Calculated properties

Calculations on an O atom (bonded to 4 Zn; 2.95 Å from the defect) at interstitial H (charge -1; as a hydroxyl; nearest metals Zn at 2.2 Å, Zn at 2.4 Å, Zn at 2.5 Å, Zn at 2.5 Å and Zn at 2.6 Å) in amorphous indium-zinc oxide (1:2 In:Zn) with HSE06 on r2SCAN geometries (remark: such values missed their lab check; a learned potential made the glass; it may ionize in a larger cell; metals trap two of the electrons, and in HSE06 such forms are almost never as stable as charge +1; includes a lasting rearrangement of the glass) yield an electric quadrupole coupling constant C_Q of the O-17 nucleus of -2.61 MHz.